Computed values

r2SCAN on r2SCAN+rVV10 geometries gives an F atom (bonded to Ta, and to Hf of the surface; F-Ta 2.05 Å, F-surface Hf 2.15 Å) of intact adsorbed TaF5 on non-crystalline HfO₂ carrying 6.7 OH per nm² of surface (areal coverage of 0.84 per square nanometer) (remark: one small patch, and a learned potential made the glass) a Bader atomic charge q(F) in the electronic ground state of -0.72 e, a QTAIM charge of F in the presence of the core hole, including the hole's charge of 0.00 e and a core-hole-induced increase in the adsorbate's Bader electron count (overestimates CT) of 0.20.